Calculated properties

compound & system & method & remark & result \\
\hline
H/Si(001)-(2×1) & band of the scissor of SiH2 bonded to two Si (one mode per cell) at the reacting site before the step H* + H* → H2(g) (with both atoms from the first of two neighbouring top atoms that aren't dimerised (SiH-H and GeH-H); each site atom also has an outer H), 2.4 nm² cell & PBEsol & - & harmonic wavenumber 852 cm-1 \\
GaN(10$\bar{1}$0) from a bare start, with 3.0 N per nm² substituted, each by 3 Cl & 0.99 nm² cell & r2SCAN+rVV10 & a rebuilt layer, which a real surface needn't reach & mean Bader charge before the modification (lifted surface Ga bonded to 3 Cl of the added atoms) 1.55 e; mean Bader charge after the modification (lifted surface Ga bonded to 3 Cl of the added atoms) 1.66 e \\
reaction Ti(N(CH3)2)* → Ti* + N(CH3)2* on Si-terminated C49-TiSi2(021) (axes a < c < b) & - & harmonic transition-state theory on optB88-vdW//rev-vdW-DF2 & the same calculation in rev-vdW-DF2 missed its lab check on barriers & log10 of the forward rate constant in s⁻¹ (200 °C) -3.5; log10 of the forward rate constant in s⁻¹ (300 °C) -0.9; log10 of the forward rate constant in s⁻¹ (400 °C) 0.9; log10 of the backward rate constant in s⁻¹ (300 °C, per site at unit coverages) 4.0 \\
reaction IrCp(CO)* → Ir(CO)* + (Cp)* on Si-terminated IrSi(011) (axes b < a < c) & - & RPBE//rev-vdW-DF2 & this method puts whole depositions too far uphill & reaction energy (each species adsorbed separately) -0.45 eV \\